Computed values

According to r2SCAN meta-GGA, Ca3FeN3 in P63/m has a bulk elastic modulus of 85 GPa.
According to PBEsol+U, on the structure from r2SCAN+U, of the electrons alone, at long wavelengths, Nb2VO4 in Pnnm has a refractive index of 3.168 and a n_max − n_min of 1.239.
According to G0W0 with the Bethe-Salpeter equation (from r2SCAN), orthorhombic barium titanate (remark: estimated for the indirect exciton, with the direct one at 4.13 eV) has a calculated optical bandgap at the G0W0/BSE level of 3.67 eV. Measurements on BaTiO3 (P4mm) find a band gap of 3.25 eV.
At the r2SCAN+rVV10 level, ZnInNS in Pmn21 shows a bulk elastic modulus of 108 GPa.